Crystal; Space group; Case; Theory; Remark; Result
molybdenum; Im-3m, no. 229; (100) cleavage through a layer of substitutional Ca on Mo sites, Γ_Ca = 2.52 nm⁻² (1 per 4 primitive 2D cells), cell charge q = 0, cleaved between atomic planes spaced by 1.58 Å; r2SCAN meta-GGA; r2SCAN probably overstates the clean faces' magnetism; "rigid-body separation energy E_sep at a crack opening of 0.25 Å 0.399 J/m2; rigid-body separation energy E_sep at a crack opening of 0.45 Å 1.001 J/m2; rigid-body separation energy E_sep at a crack opening of 0.65 Å 1.686 J/m2; rigid-body separation energy E_sep at a crack opening of 0.9 Å 2.527 J/m2; rigid-body separation energy E_sep at a crack opening of 1.4 Å 3.857 J/m2; rigid-body separation energy E_sep at a crack opening of 2.2 Å 5.088 J/m2"
Cu3Sn; Pmmn, no. 59; cleavage along the (010) plane, D0_a, b < c < a, cleavage between layers d = 2.14 Å apart, Cu and Sn both in the outermost layer of each face; r2SCAN meta-GGA; -; "rigid-body separation energy E_sep at a crack opening of 1.05 Å 1.427 J/m2; rigid-body separation energy E_sep at a crack opening of 1.4 Å 1.747 J/m2; rigid-body separation energy E_sep at a crack opening of 1.9 Å 1.998 J/m2; rigid-body separation energy E_sep at a crack opening of 2.6 Å 2.161 J/m2; rigid-body separation energy E_sep at a crack opening of 3.6 Å 2.232 J/m2; rigid separation energy in the large-separation limit 2.257 J/m2"
CuAl2; I4/mcm; cleavage on the (101) plane, C16 structure, cut between atomic planes 1.20 Å apart, with Al outermost on both sides; r2SCAN meta-GGA; -; "rigid-body separation energy E_sep at a crack opening of 1.05 Å 1.432 J/m2; rigid-body separation energy E_sep at a crack opening of 1.4 Å 1.805 J/m2; rigid-body separation energy E_sep at a crack opening of 1.9 Å 2.173 J/m2; rigid-body separation energy E_sep at a crack opening of 2.6 Å 2.406 J/m2; rigid-body separation energy E_sep at a crack opening of 3.6 Å 2.533 J/m2; rigid separation energy in the large-separation limit 2.577 J/m2"
ruthenium aluminide; Pm-3m, no. 221; (110) cleavage through a layer of substitutional Al on Ru sites, 1.99 Al per nm² (1 per 4 primitive surface cells), neutral cell, cut between atomic planes 2.11 Å apart, Ru and Al outermost on both faces; r2SCAN meta-GGA; r2SCAN probably overstates the clean faces' magnetism; "rigid-body separation energy E_sep at a crack opening of 2.2 Å 4.260 J/m2; rigid separation energy in the large-separation limit 4.624 J/m2"